First-principles data

At the r²SCAN level, BaCu3O4 (Cmmm) shows a computed least direct gap of 1.05 eV and a computed band gap with spin-orbit coupling of 0.58 eV.
According to r2SCAN+U, Mg2VO4 (I41/amd) has a computed least direct gap of 0.72 eV.
According to HSE, LiGaH4 (Cmcm) has a computed least direct gap of 6.29 eV.
According to HSE, Ba3Zr2O7 (I4/mmm) has a computed least direct gap of 4.85 eV.
At the r2SCAN+U level, V3O7 (C2/c) shows a computed least direct gap of 0.86 eV.
At the r2SCANh level, Cu3AsSe2S2 (C2) shows a computed least direct gap of 0.50 eV, a density of 5.16 g/cm³ and an energy above competing phases of 7 meV/atom.
At the HSE level, Ag2Al2Te3Se (C2) shows a computed least direct gap of 2.04 eV.
At the HSE level, Ag4CdGe2S7 (Cc) shows a computed least direct gap of 1.92 eV.
At the HSE level, α-PbO2-type GeO2 (Pbcn) shows a computed least direct gap of 3.98 eV and a computed band gap with spin-orbit coupling of 3.98 eV. In experiments on GeO2 (rutile, P42/mnm), the band gap is 4.68 eV.
According to r2SCANh, SrCa2N2 (P-3m1) has a computed least direct gap of 2.89 eV and a density of 3.53 g/cm³.
At the HSE level, CuFeO3 (R-3) shows a computed least direct gap of 1.60 eV.
At the HSE level, perovskite GdScO3 shows a computed least direct gap of 6.18 eV.
At the HSE level, Li2BaP2 (I4/mmm) shows a computed least direct gap of 0.89 eV.
At the HSE level, Pd2S3 (Pmmn) shows a computed least direct gap of 1.19 eV and a computed band gap with spin-orbit coupling of 1.06 eV.
According to HSE, Al2SiTe (I-42d) has a computed least direct gap of 1.59 eV, a density of 3.30 g/cm³ and an energy above competing phases of 36 meV/atom.
According to r²SCAN, CdGa2SnAs4 (I-4) has a computed least direct gap of 0.15 eV.
At the HSE level, Al2CTe (I-42d) shows a computed least direct gap of 1.38 eV.
According to HSEsol, In2GeTe4 (I-4) has a computed least direct gap of 1.69 eV, a density of 5.43 g/cm³ and an energy above competing phases of 106 meV/atom.
According to HSE, Bi6MoO12 (R-3) has a computed least direct gap of 2.98 eV.
According to r2SCAN+U, Sr(VO)2(PO4)2 (Fdd2) has a computed least direct gap of 1.65 eV.
At the r2SCANh level, CaZnO2 (Pnma) shows a computed least direct gap of 3.60 eV, a density of 4.83 g/cm³ and an energy above competing phases of 37 meV/atom.
According to HSE, PbHg2O4 (C2/m) has a computed least direct gap of 1.46 eV.
At the r2SCAN+U level, V2SiO4 (Fd-3m) shows a computed least direct gap of 2.41 eV.
According to HSE, cotunnite-type SrH2 (Pnma) has a computed least direct gap of 4.92 eV.